With DD-RSH-CAM, we obtain for a Pb atom occupying a Li lattice site (Pb_Li) in tetragonal lithium hexafluorogermanate (space group P4_2/mnm) (1 in 8) a computed gap between filled and empty levels of 5.492 eV, a net spin moment of the cell of 1 μB and a largest spin moment on one atom of 0.268 μB.

Calculations on trigonal VMo3Se4Te4 (space group P3m1) with mBEEF yield a computed gap between filled and empty levels of 0.065 eV.

With DFT (PBEsol), we obtain for a neutral Se interstitial (Se_i) in monoclinic Sn2SSe2Te (space group C2/m) (24-atom cell) a computed gap between filled and empty levels of 0.000 eV.

With r2SCAN meta-GGA, we obtain for an Al atom occupying a Sn lattice site (Al_Sn) (site 1 of 2) in trigonal SnGe5 (space group P3m1) (1 in 8) a computed gap between filled and empty levels of 0.000 eV.